Formula, Symmetry, System, experiment, Method, Result
YCI, C2/m, "sheet, 1 layer", -, PBE+D3(BJ), N(E) within ~0.2 eV of E_F 0.284 states/eV per atom
C54 TiSi2, Fddd, "neutral Si-on-Ti antisite, under -3% of biaxial strain in the (010) plane, 36-atom cell, Si-rich", -, PBE, defect formation enthalpy ΔH_f 2.65 eV
YN, Fm-3m, "(001) facet, 14.5 Å thick layer", -, LDA, E_vac − E_CBM 3.46 eV
AlAs, -, "(110) facet, 14.1 Å thick layer", AlAs (F-43m): electron affinity 3.5 eV (300 K), HSEsol, E_vac − E_CBM 4.35 eV
AgCu3O2, R-3m, -, -, PBEsol+U+D3, conduction-band effective mass 0.94 m0
FeB-type HfSi, Pnma, "(010) surface, 5.6 Å film", -, PBEsol, average distance from each atom to its closest neighbor 2.527 angstrom; film thickness measured between the outermost atomic centers 3.981 angstrom; minimum interatomic distance 2.417 angstrom
SrNi2Ge2, I4/mmm, "(100) facet, 8.4 Å thick layer", -, PET-MAD-S 1.6 (machine-learned potential), surface formation energy 1.08 J/m2
SnGeSe2, -, sheet, -, LDA, E_vac − E_VBM 4.93 eV